Q: What does r²SCAN give for Hf2GeN4 (space group I-42d) ([001] axis strained uniaxially by -2.4%)?
A: The εs is 27.7.

Q: What does r²SCAN give for MgCd3S2Se2 (space group R3m)?
A: The εs is 8.7.

Q: What does PBEsol give for BaAl2Se2Te2 (space group Cccm) (+2% [100] uniaxial strain, lateral dimensions fixed)?
A: The εs is 10.4.

Task: estimate the PBEsol result for wurtzite gallium(III) phosphide (space group P6_3mc) (ε_biax = +0.75% in the (10-10) plane) (remark: doubtful).
Answer: εs 12.4
In experiments on unstrained GaP (zinc blende, F-43m), the static permittivity is 11.11 (300 K).

Task: estimate the r²SCAN result for CdZn4Se4Te (space group Cm).
Answer: εs 10.0

Q: What does r²SCAN give for Sr6Te5Se (space group C2/m)?
A: The εs is 10.7.

Task: estimate the PBEsol result for KScC2O6 (space group R-3).
Answer: εs 8.5

Task: estimate the r²SCAN result for pyrite-type SiN2.
Answer: εs 10.7

Task: estimate the PBEsol result for Li3H3I2ClBr3 (space group Cm) (ε_biax = +0.5% in the (001) plane).
Answer: εs 6.2

Q: What does PBEsol give for Mg2ZnCdO4 (space group I-4)?
A: The εs is 8.0.

Q: What does PBEsol give for LiScSTe (space group P3m1) (remark: doubtful)?
A: The εs is 15.8.

Q: What does r2SCAN+D3(BJ)-ATM give for AlRhF6 (space group R-3)?
A: The εs is 5.0.